With r2SCAN+rVV10, we obtain for ZnCs2S2 (No. 72) an E_f of -1.29 eV per atom.